First-principles data

DFT-r2SCAN run on K2TiSi3O9 in #146 finished: oxygen 2p occupation number per atom = 5.1, centre of gravity of the occupied O 2p states with respect to the top of the valence band = -2.39 eV
DFT-r2SCAN run on Ba3Mg4Sn4 in #71 finished: barium 5p occupation number per atom = 6.0, Ba 5p-band center vs. EF (occupied states) = -13.96 eV, tin 5s occupation number per atom = 1.7, Sn 5s-band center vs. EF (occupied states) = -7.35 eV, tin 5p occupation number per atom = 4.2, Sn 5p-band center vs. EF (occupied states) = -1.94 eV
r2SCAN+rVV10 run on BaGa2Bi2 in I4/mmm finished: barium 5p occupation number per atom = 6.0, Ba 5p-band center vs. EF (occupied states) = -14.35 eV, gallium 4s occupation number per atom = 1.3, Ga 4s-band center vs. EF (occupied states) = -6.33 eV, gallium 4p occupation number per atom = 2.1, bismuth 6s occupation number per atom = 1.7
r2SCAN+rVV10 run on C4H8N12O6 in #14 finished: nitrogen 2p occupation number per atom = 3.0, centre of gravity of the occupied N 2p states with respect to the top of the valence band = -5.73 eV
DFT-r2SCAN run on PrPtGa in #62 finished: gallium 4p occupation number per atom = 2.1, Ga 4p-band center vs. EF (occupied states) = -2.70 eV
DFT-r2SCAN run on hilgardite-1A (Ca2B5O9Cl·H2O) finished: hydrogen 1s occupation number per atom = 0.3, centre of gravity of the occupied H 1s states with respect to the top of the valence band = -7.79 eV, boron 2p occupation number per atom = 1.1, centre of gravity of the occupied B 2p states with respect to the top of the valence band = -5.14 eV, oxygen 2p occupation number per atom = 5.0, centre of gravity of the occupied O 2p states with respect to the top of the valence band = -3.20 eV
DFT-r2SCAN run on Rb3Cd2ZnF9 in #164 finished: rubidium 4p occupation number per atom = 6.0, centre of gravity of the occupied Rb 4p states with respect to the top of the valence band = -8.08 eV, cadmium 4d occupation number per atom = 9.9, centre of gravity of the occupied Cd 4d states with respect to the top of the valence band = -5.46 eV, zinc 3d occupation number per atom = 10, centre of gravity of the occupied Zn 3d states with respect to the top of the valence band = -2.98 eV
DFT-r2SCAN run on Sc6RuAs2 in #189 finished: scandium 3d occupation number per atom = 1.8, Sc 3d-band center vs. EF (occupied states) = -1.86 eV, ruthenium 4d occupation number per atom = 7.5, Ru 4d-band center vs. EF (occupied states) = -2.55 eV, arsenic 4s occupation number per atom = 1.6, As 4s-band center vs. EF (occupied states) = -11.57 eV
DFT-r2SCAN run on ErRh3Si2 in #74 finished: erbium 5d occupation number per atom = 1.9, Er 5d-band center vs. EF (occupied states) = -2.98 eV, rhodium 4d occupation number per atom = 8.4, Rh 4d-band center vs. EF (occupied states) = -3.17 eV, silicon 3p occupation number per atom = 2.7, Si 3p-band center vs. EF (occupied states) = -4.40 eV
r2SCAN+rVV10 run on NaCeSe2 in #166 finished: cerium 5d occupation number per atom = 1.7, cerium 4f occupation number per atom = 1.2, centre of gravity of the occupied Ce 4f states with respect to the top of the valence band = -0.27 eV, selenium 4p occupation number per atom = 4.8, centre of gravity of the occupied Se 4p states with respect to the top of the valence band = -2.76 eV
DFT-r2SCAN run on Ta3Be2 in #127 finished: tantalum 5d occupation number per atom = 3.9, Ta 5d-band center vs. EF (occupied states) = -1.56 eV
DFT-r2SCAN run on CaLaNi17 in R3m finished: lanthanum 5d occupation number per atom = 2.6, La 5d-band center vs. EF (occupied states) = -2.96 eV, lanthanum 4f occupation number per atom = 0.3, La 4f-band center vs. EF (occupied states) = -1.91 eV, nickel 3d occupation number per atom = 8.8, Ni 3d-band center vs. EF (occupied states) = -2.13 eV
r2SCAN+rVV10 run on K3Bi2PuTe6 in #12 finished: potassium 3p occupation number per atom = 6.0, centre of gravity of the occupied K 3p states with respect to the top of the valence band = -13.93 eV, bismuth 6s occupation number per atom = 2.0, centre of gravity of the occupied Bi 6s states with respect to the top of the valence band = -10.48 eV, bismuth 6p occupation number per atom = 2.4, plutonium 6d occupation number per atom = 2.1
r2SCAN+rVV10 run on K6VP4 in #186 finished: potassium 3p occupation number per atom = 6.0, K 3p-band center vs. EF (occupied states) = -14.43 eV, vanadium 3d occupation number per atom = 3.8, V 3d-band center vs. EF (occupied states) = -1.70 eV, phosphorus 3p occupation number per atom = 4.3, P 3p-band center vs. EF (occupied states) = -1.37 eV
DFT-r2SCAN run on Sc6Ga2Al in P-62m finished: scandium 3d occupation number per atom = 1.8, Sc 3d-band center vs. EF (occupied states) = -1.23 eV, gallium 4s occupation number per atom = 1.3, Ga 4s-band center vs. EF (occupied states) = -6.30 eV, gallium 4p occupation number per atom = 2.7, Ga 4p-band center vs. EF (occupied states) = -1.84 eV
DFT-r2SCAN run on Ca2GaSbO6 in P21/c finished: antimony 5p occupation number per atom = 1.1, centre of gravity of the occupied Sb 5p states with respect to the top of the valence band = -4.27 eV, oxygen 2p occupation number per atom = 5.1, centre of gravity of the occupied O 2p states with respect to the top of the valence band = -1.75 eV
r2SCAN+rVV10 run on LaAgSe2 in R-3m finished: silver 4d occupation number per atom = 9.9, centre of gravity of the occupied Ag 4d states with respect to the top of the valence band = -3.10 eV, lanthanum 5d occupation number per atom = 1.8, lanthanum 4f occupation number per atom = 0.2, centre of gravity of the occupied La 4f states with respect to the top of the valence band = -1.15 eV, selenium 4p occupation number per atom = 4.7
DFT-r2SCAN run on Pd5PbSb in #123 finished: antimony 5s occupation number per atom = 1.5, Sb 5s-band center vs. EF (occupied states) = -10.69 eV, antimony 5p occupation number per atom = 3.3, Sb 5p-band center vs. EF (occupied states) = -4.47 eV
r2SCAN+U run on TiO in #1 finished: titanium 3d occupation number per atom = 2.5, centre of gravity of the occupied Ti 3d states with respect to the top of the valence band = -2.67 eV, oxygen 2p occupation number per atom = 5.0, centre of gravity of the occupied O 2p states with respect to the top of the valence band = -6.38 eV
DFT-r2SCAN run on L12 NiPt3 in #221 finished: nickel 3d occupation number per atom = 8.7, Ni 3d-band center vs. EF (occupied states) = -2.02 eV, platinum 5d occupation number per atom = 8.9, Pt 5d-band center vs. EF (occupied states) = -3.65 eV
DFT-r2SCAN run on Ti6CO2N3 in #12 finished: titanium 3d occupation number per atom = 2.5, Ti 3d-band center vs. EF (occupied states) = -3.82 eV, carbon 2p occupation number per atom = 3.4, C 2p-band center vs. EF (occupied states) = -4.17 eV, oxygen 2p occupation number per atom = 5.0, O 2p-band center vs. EF (occupied states) = -6.90 eV
DFT-r2SCAN run on Mn3B in #63 finished: manganese 3d occupation number per atom = 5.7, Mn 3d-band center vs. EF (occupied states) = -2.75 eV, boron 2p occupation number per atom = 2.9, B 2p-band center vs. EF (occupied states) = -3.95 eV
r2SCAN+rVV10 run on InAlP2Se8 in #16 finished: indium 5s occupation number per atom = 1.0, centre of gravity of the occupied In 5s states with respect to the top of the valence band = -5.84 eV, indium 5p occupation number per atom = 1.6, aluminum 3p occupation number per atom = 1.6, phosphorus 3p occupation number per atom = 2.9, selenium 4p occupation number per atom = 4.4
DFT-r2SCAN run on RhNb3S6 in #2 finished: rhodium 4d occupation number per atom = 8.0, Rh 4d-band center vs. EF (occupied states) = -3.18 eV, niobium 4d occupation number per atom = 4.1, sulfur 3p occupation number per atom = 4.4, S 3p-band center vs. EF (occupied states) = -4.37 eV
DFT-r2SCAN run on LiMgCd6 in #187 finished: cadmium 4d occupation number per atom = 10, Cd 4d-band center vs. EF (occupied states) = -9.45 eV
r2SCAN+rVV10 run on Li2YAcTe4 in #10 finished: yttrium 4d occupation number per atom = 1.8, actinium 6d occupation number per atom = 2.0, actinium 5f occupation number per atom = 0.5, centre of gravity of the occupied Ac 5f states with respect to the top of the valence band = -2.40 eV, tellurium 5s occupation number per atom = 1.7, centre of gravity of the occupied Te 5s states with respect to the top of the valence band = -10.14 eV
r2SCAN+rVV10 run on C10H6O2S2 in #14 finished: sulfur 3p occupation number per atom = 3.7, centre of gravity of the occupied S 3p states with respect to the top of the valence band = -3.19 eV
DFT-r2SCAN run on Y2ZnGa3 in #156 finished: yttrium 4d occupation number per atom = 2.2, Y 4d-band center vs. EF (occupied states) = -2.26 eV, zinc 3d occupation number per atom = 9.9, Zn 3d-band center vs. EF (occupied states) = -7.59 eV, gallium 4s occupation number per atom = 1.1, Ga 4s-band center vs. EF (occupied states) = -7.06 eV
DFT-r2SCAN run on PdPt3Ga in #63 finished: gallium 4p occupation number per atom = 2.1, Ga 4p-band center vs. EF (occupied states) = -4.62 eV
r2SCAN+rVV10 run on C10H14N8O2 in #2 finished: carbon 2p occupation number per atom = 2.3, centre of gravity of the occupied C 2p states with respect to the top of the valence band = -5.99 eV, hydrogen 1s occupation number per atom = 0.5, centre of gravity of the occupied H 1s states with respect to the top of the valence band = -7.27 eV, oxygen 2p occupation number per atom = 5.0, centre of gravity of the occupied O 2p states with respect to the top of the valence band = -4.45 eV
DFT-r2SCAN run on Dion–Jacobson layered perovskite CsLaNb2O7 finished: cesium 5p occupation number per atom = 6.0, centre of gravity of the occupied Cs 5p states with respect to the top of the valence band = -6.54 eV, lanthanum 5d occupation number per atom = 1.1, centre of gravity of the occupied La 5d states with respect to the top of the valence band = -2.74 eV, lanthanum 4f occupation number per atom = 0.2, centre of gravity of the occupied La 4f states with respect to the top of the valence band = -1.65 eV
DFT-r2SCAN run on BaAu5Ge2 in #71 finished: barium 5p occupation number per atom = 6.0, Ba 5p-band center vs. EF (occupied states) = -13.56 eV, gold 5d occupation number per atom = 9.7, Au 5d-band center vs. EF (occupied states) = -4.50 eV, germanium 4s occupation number per atom = 1.7, Ge 4s-band center vs. EF (occupied states) = -8.75 eV